| compound | symmetry | system | theory | remark | result |
|---|---|---|---|---|---|
| Sn7Ge9 | P3m1 | neutral Ge vacancy (site 9 of 9), 48-atom cell | DFT-r2SCAN | doubtful: the moment doesn't fit the electron count, so bands are partly filled on this k-mesh | calculated E$_{gap}$ (HOMO-LUMO) 0.000 eV |
| MgO$_{3}$Si perovskite | - | Cr replacing Mg (CrMg), 1 out of 8 | DFT-PBEsol | - | substitutional energy 4.30 eV |
| Ca$_{3}$Cu$_{4}$Ga$_{4}$(100) surface | I-43m, cubic | 11.2 Å slab | DFT-PBEsol | - | WF 4.25 eV |
| Cs$_{2}$Pd$_{3}$S$_{4}$(110) surface | Fmmm, orthorhombic | 8.1 Å slab | DFT-r2SCAN | doubtful: the cells may differ in a second way, such as a distortion that only some of them made, so their differences needn't come from the stated change | film thickness t from the outermost nuclear positions 6.822 Å |
| ordered GeSe$_{0.5}$Te$_{0.5}$ | Pmc2$_{1}$, orthorhombic | ultrathin sheet, N = 3 layers | TASK | doubtful: the cells may differ in a second way, such as a distortion that only some of them made, so their differences needn't come from the stated change | EA 3.37 eV |
| As$_{3}$BiPd$_{4}$(100) surface | Imm2, orthorhombic | 9.7 Å slab | DFT-HSE06 | doubtful: it includes the strain energy of another functional's geometry | E$_{surf}$ 0.65 J m⁻² |
| ordered Hf$_{0.25}$Zr$_{0.75}$S$_{2}$ | R-3m, rhombohedral | - | rev-vdW-DF2 | - | mixing energy relative to HfS$_{2}$ and ZrS$_{2}$ in the R-3m structure 0.572 meV/atom; orientationally averaged effective hole mass (harmonic average) 0.729 mₑ |
| Ag$_{2}$AlTe$_{3}$ | Cc, monoclinic | Cl replacing Te (ClTe) (site 3 of 3), 1 out of 18 | DFT-PBEsol | - | substitutional energy -1.14 eV |
| AgPt$_{3}$Sn$_{4}$Sr$_{2}$ | P-4m2, tetragonal | neutral missing Sr atom (VSr), pure-element reservoirs, 30-atom supercell | DFT-PBEsol | - | formation enthalpy 3.61 eV |
| MnPt$_{3}$Sb$_{8}$(0001) surface | R-3, rhombohedral | 11.1 Å slab | DFT-HSE06 | not the ground state | calculated E$_{g}$ 0.00 eV |
| Ba2Pd6AuB | R-3m | - | DFT-HSE06 | - | density of states within about 0.4 eV of the Fermi energy 0.199 states/eV per atom |
| AgAlAuHgSc$_{4}$ | C2/m, monoclinic | - | DFT-PBEsol | - | density of states within about 0.4 eV of the Fermi energy 0.858 states/eV per atom; highest Γ-point phonon frequency of the simulation cell 295.0 1/cm; mixing energy relative to Sc$_{4}$Ag$_{2}$HgAl and Sc$_{4}$Au$_{2}$HgAl in the R-3m structure -2.597 meV/atom |